Computed values

silicon (100)-(2×1) surface, dimer dangling bonds each saturated by one H, reaction Si-H* + B2H6 → Si-B2H5* + H2 (ligand exchange on a hydrogen-ended surface), 1.18 nm² supercell
functional: rev-vdW-DF2//r2SCAN+rVV10
remark: not checked against measurements; other bonds change too
activation barrier (from the adsorbed state): 1.32 eV
transition-state energy (relative to the separated reactants): 1.12 eV
reverse barrier (from the adsorbed products): 1.22 eV
overall barrier (largest rise from any state to a later one, desorption included): 1.32 eV